GGA-PBEsol gives B2 AuMg [No. 221] a density of states N(E) averaged over approximately E$_F$ ± 0.2 eV of 0.281 states/eV per atom, an arithmetic mean of the Voigt and Reuss shear moduli of 32.55 GPa, a Young's modulus (Voigt–Reuss–Hill average) of 87.53 GPa, an elastic constant C$_{11}$ of 111.3 GPa, an elastic constant C$_{12}$ of 84.96 GPa and an elastic constant C$_{44}$ of 58.72 GPa.
GGA-PBEsol gives CoRuSi$_2$ [No. 25] (on the lattice of CoNiSi2) a density of states N(E) averaged over approximately E$_F$ ± 0.2 eV of 0.680 states/eV per atom, a ⟨v$_F$⟩ of 2.641 10⁵ m/s, a spin polarization near E$_F$ of -0.16 % and a maximum local spin moment of 0.464 μ_B.
GGA-PBEsol gives cubic perovskite strontium cobaltate (-3% biaxial strain in the (001) plane) a density of states N(E) averaged over approximately E$_F$ ± 0.2 eV of 0.626 states/eV per atom, a spin polarization near E$_F$ of -74.01 %, a maximum local spin moment of 1.799 μ_B, an energy relative to the unstrained structure of 13.93 meV/atom and a direction-averaged in-plane stress σ$_{ip}$ (positive for tension) of -7.830 GPa. Measurements on unstrained SrCoO3 (cubic perovskite, Pm-3m) find an ordered moment of 2.1 μB (polycrystal, for Co, electrochemical synthesis).
GGA-PBEsol predicts that WGa$_4$ [No. 71] has a density of states N(E) averaged over approximately E$_F$ ± 0.2 eV of 0.305 states/eV per atom.